Calculated properties

TASK gives V_O near the a-HfO2/a-In3GaZn2O8 interface (layer: amorphous In3GaZn2O8, distance from interface 2: 6.6 Å, bonded atoms: 1 Ga + 1 In + 1 Zn) (remark: one site in one model; shallow levels aren't counted; the defect moves or rebonds away from this site; a nearby site is lower; a lower state of another sort isn't counted; a lower structure may be missing) a stable charge state at the VBM of amorphous In3GaZn2O8 of 2 e and a thermodynamically stable charge state for E_F at the a-In3GaZn2O8 CBM of 0.00 e.